Simulation summary

r²SCAN run on Cs₅AgO₂Te [P4/mmm] finished: electron effective mass m* = 0.58 mₑ
PBEsol run on Sr₂S₃ [P1̄] (remark: doubtful) finished: hole effective mass mh* harmonically averaged over directions = 1.050 mₑ
r²SCAN run on CaInVF₆ [P312], -1% [0001] uniaxial strain finished: volume = 17.5 Å^3/atom
WC run on La2AlLuO6 [Pm], -1% uniaxial strain along [001] finished: calculated energy band gap = 3.40 eV